Calculated properties

Q: What does transition-state theory on ωB97M-V//r2SCAN+rVV10 give for the reaction O-H* + SiH4 → O-SiH3* + H2 on amorphous SiO2 with 4.1 OH per nm² (1.45 nm² cell, gas at 10 Pa) (remark: not checked against measurements; one patch of a glass that a learned potential made; the slab has a lower form)?
A: The log10(k_des/s⁻¹) of the gaseous product at 250 °C is 12.3.